Calculated properties

Q: What does harmonic transition-state theory on r²SCAN+rVV10//rev-vdW-DF2 give for the reaction CoH(PF3)4* → Co(PF3)4* + H* on Co/Si-terminated CoSi2(110) (remark: the same calculation in rev-vdW-DF2 missed its lab check on barriers)?
A: The log10 of the forward rate coefficient in s⁻¹ at 200 °C is 7.5, the log10 of the forward rate coefficient in s⁻¹ at 300 °C is 8.5, the log10 of the forward rate coefficient in s⁻¹ at 400 °C is 9.2, the 300 °C reverse rate constant per site at unit coverages, log10(k/s⁻¹) is 10.8 and the log10 of the reactive uptake coefficient per gas-surface collision at T = 300 °C is -3.9.

Task: estimate the harmonic transition-state theory on rev-vdW-DF2 result for the ligand-elimination step IrF* + H* → Ir* + HF* on Ir(100) (remark: this method missed its lab check on barriers; the saddle is only one stage's, and another may be higher; DFT didn't follow the whole path).
Answer: log10(k_f/s⁻¹) at 200 °C, per site at unit coverages -1.7, log10(k_f/s⁻¹) at 300 °C, per site at unit coverages 0.9, log10(k_f/s⁻¹) at 400 °C, per site at unit coverages 2.7 and 300 °C reverse rate constant per site at unit coverages, log10(k/s⁻¹) 12.0

Q: What does harmonic transition-state theory on rev-vdW-DF2 give for the elementary step NHN* + * → N₂* + H* on Rh(100) (remark: this method missed its lab check on barriers)?
A: The log10 of the forward rate coefficient in s⁻¹ at 200 °C is 6.1, the log10 of the forward rate coefficient in s⁻¹ at 300 °C is 7.4, the log10 of the forward rate coefficient in s⁻¹ at 400 °C is 8.4 and the 300 °C reverse rate constant per site at unit coverages, log10(k/s⁻¹) is 2.9.

Task: estimate the harmonic transition-state theory on optB88-vdW//rev-vdW-DF2 result for the conversion of adsorbed Hf(NH₃)I to adsorbed Hf(NH₂)(HI) on the Hf/N-terminated HfN(100) surface (remark: the same calculation in rev-vdW-DF2 missed its lab check on barriers; probably too high; only an estimate, as no saddle converged; a reactant or product has no intact minimum).
Answer: log10 of the forward rate coefficient in s⁻¹ at 200 °C 4.7, log10 of the forward rate coefficient in s⁻¹ at 300 °C 6.1 and log10 of the forward rate coefficient in s⁻¹ at 400 °C 7.1

Task: estimate the harmonic transition-state theory on RPBE//rev-vdW-DF2 result for the reaction Ru(CH3)Cp(CO)2* → Ru(CH3)(CO)2* + (Cp)* on Ru(0001) precovered with 6.3 CH3 per nm² (1.59 nm² cell) (remark: the layer rearranges into a higher form than its reference, and a lower one may exist; the search may have missed a lower arrangement of the layer; a lower path may have been missed; only an estimate, as no saddle converged; may be too fast, as any rise to the separated fragments isn't counted; the reactant is unbound in this method, so this means little).
Answer: log10 of the forward rate coefficient in s⁻¹ at 200 °C -4.8, log10 of the forward rate coefficient in s⁻¹ at 300 °C -1.6 and log10 of the forward rate coefficient in s⁻¹ at 400 °C 0.8

Task: estimate the harmonic transition-state theory on RPBE//rev-vdW-DF2 result for the reaction Al(dmap)I* → Al(dmap)* + I* on Al-terminated Ni2Al3(10-11) (dmap: 1-dimethylamino-2-propoxide).
Answer: log10 of the forward rate coefficient in s⁻¹ at 200 °C 10.0, log10 of the forward rate coefficient in s⁻¹ at 300 °C 10.4, log10 of the forward rate coefficient in s⁻¹ at 400 °C 10.8 and 300 °C reverse rate constant per site at unit coverages, log10(k/s⁻¹) 8.0

Q: What does harmonic transition-state theory on r²SCAN+rVV10//rev-vdW-DF2 give for the decomposition of Al(CH₃)* to Al* + CH₃* over Pt(111) (remark: the same calculation in rev-vdW-DF2 missed its lab check on barriers; a much lower path may exist)?
A: The log10 of the forward rate coefficient in s⁻¹ at 200 °C is -0.1, the log10 of the forward rate coefficient in s⁻¹ at 300 °C is 2.0, the log10 of the forward rate coefficient in s⁻¹ at 400 °C is 3.4 and the 300 °C reverse rate constant per site at unit coverages, log10(k/s⁻¹) is 7.4.

Q: What does harmonic transition-state theory on RPBE//rev-vdW-DF2 give for the reaction Al(CH3CH(CH2)CH3)Cl2* → Al(CH3CH(CH2)CH3)Cl* + Cl* on Al/Cu-terminated η2-CuAl(001) (axes b < c < a)?
A: The log10 of the forward rate coefficient in s⁻¹ at 200 °C is 6.2, the log10 of the forward rate coefficient in s⁻¹ at 300 °C is 7.4, the log10 of the forward rate coefficient in s⁻¹ at 400 °C is 8.2, the 300 °C reverse rate constant per site at unit coverages, log10(k/s⁻¹) is 7.9 and the log10 of the reactive uptake coefficient per gas-surface collision at T = 300 °C is -1.4.

Q: What does harmonic transition-state theory on r²SCAN+rVV10//rev-vdW-DF2 give for the splitting of surface-bound RuF₅ into adsorbed RuF₄ and one fluorine adatom on the aluminum-terminated (100) face of RuAl precovered with 22.3 ruthenium atoms per square nanometer (periodic surface cell of 1.07 square nanometres) (remark: the same calculation in rev-vdW-DF2 missed its lab check on clean surfaces' barriers; the layer rearranges into a lower form than its reference; an adsorbed state may be short-lived; it may split as it lands; the layer has a lower arrangement that the search missed; may include the slab's own magnetism; counts from the reactant's rearranged layer; the layer is metastable; may be too fast, as any rise to the separated fragments isn't counted; further bonds break past the saddle)?
A: The log10 of the forward rate coefficient in s⁻¹ at 200 °C is 3.7, the log10 of the forward rate coefficient in s⁻¹ at 300 °C is 5.4 and the log10 of the forward rate coefficient in s⁻¹ at 400 °C is 6.5.

Q: What does harmonic transition-state theory on rev-vdW-DF2 give for AlHI(ads) → AlH(ads) + I(ads) on Al-terminated NiAl(100) (remark: this method missed its lab check on barriers)?
A: The log10 of the forward rate coefficient in s⁻¹ at 200 °C is 11.1, the log10 of the forward rate coefficient in s⁻¹ at 300 °C is 11.3, the log10 of the forward rate coefficient in s⁻¹ at 400 °C is 11.4 and the 300 °C reverse rate constant per site at unit coverages, log10(k/s⁻¹) is 6.4.

Task: estimate the harmonic transition-state theory on r²SCAN+rVV10//rev-vdW-DF2 result for the reaction TiCpCl3* → TiCpCl2* + Cl* on Si-terminated C54-TiSi2(111) precovered with 7.3 CH3 per nm² (1.36 nm² cell) (remark: the same calculation in rev-vdW-DF2 missed its lab check on clean surfaces' barriers; the surface itself rearranges; the layer rearranges into a lower form than its reference; the barrier may be too high, as the path starts above the reactants' lowest state; counts from the reactant's rearranged layer; the top may be too high, as its layer is in a higher form than the reactant's; may include a further rebuilding of the surface; may be too fast, as any rise to the separated fragments isn't counted).
Answer: log10 of the forward rate coefficient in s⁻¹ at 200 °C 1.3, log10 of the forward rate coefficient in s⁻¹ at 300 °C 3.2 and log10 of the forward rate coefficient in s⁻¹ at 400 °C 4.5

Q: What does harmonic transition-state theory on RPBE//rev-vdW-DF2 give for the dissociation of adsorbed HCl into adsorbed Cl and H on the Si-terminated NbSi₂(101̄2) surface precovered with 3.9 SiCl per nm² (periodic surface cell of 1.53 square nanometres)?
A: The log10 of the forward rate coefficient in s⁻¹ at 200 °C is 8.0, the log10 of the forward rate coefficient in s⁻¹ at 300 °C is 8.6, the log10 of the forward rate coefficient in s⁻¹ at 400 °C is 9.0, the 300 °C reverse rate constant per site at unit coverages, log10(k/s⁻¹) is 4.9 and the log10(reaction probability per collision from the gas) at 300 °C, site blocking by the layer ignored is -6.3.